First-principles data

With DD-PBE0 on HSE06 geometries, we obtain for a Ga(Zr)-Cl(O) pair in m-zirconium oxide (charge +1, spin 1/2, on the O site with 3 Zr at a mean 2.09 Å, about C1 symmetry, nucleus: Zr with 7 O at 2.06 to 2.37 Å, 2.11 Å from the atom with the most spin) (remark: this charge is never the stable one; the isotropic part is numerically unsure by about 3 MHz; the isotropic part lacks core polarization) an isotropic hyperfine parameter a for zirconium-91 of 9.46 MHz.
Calculations on N(O) in zirconium orthosilicate (ZrSiO4) (I4_1/amd, tetragonal) (charge +2, spin 1/2, about C1 symmetry, nucleus: Zr with 8 O at 2.04 to 2.53 Å, 3.43 Å from the atom with the most spin) with PBEsol on HSE06 geometries (remark: a lower, rearranged state exists; the isotropic part is numerically unsure by about 3 MHz; the isotropic part lacks core polarization) yield an isotropic hyperfine parameter a for zirconium-91 of -3.40 MHz.
With PBEsol on HSE06 geometries, we obtain for a Zr(Al)-Cl(O) pair in corundum (aluminium oxide) (charge +1, spin 1/2, about C1 symmetry, nucleus: Zr with 5 O at 2.01 to 2.27 Å and 1 Cl at 2.39 Å, part of the defect and with the most spin) (remark: hardly checked against measurements for such a metal; much of the isotropic part may be the PAW potential's error; the isotropic part is numerically unsure by about 3 MHz; the orbital term is left out, and may be large; the isotropic part lacks core polarization) an isotropic hyperfine parameter a for zirconium-91 of 90.4 MHz.
Calculations on La on Hf's site next to a vacancy of O in HfZrO4 (Pc) (polar orthorhombic phase, Hf and Zr in alternate (001) planes, charge -2, spin 1/2, on the O site with 2 Hf and 1 Zr at a mean 2.11 Å, about C1 symmetry, nucleus: Zr with 6 O at 2.05 to 2.38 Å, 5.06 Å from the atom with the most spin) with PBEsol on HSE06 geometries (remark: hardly checked against measurements for such a metal; much of the isotropic part may be the PAW potential's error; the isotropic part is numerically unsure by about 3 MHz; the orbital term is left out, and may be large; the isotropic part lacks core polarization) yield an isotropic hyperfine parameter a for zirconium-91 of 4.71 MHz.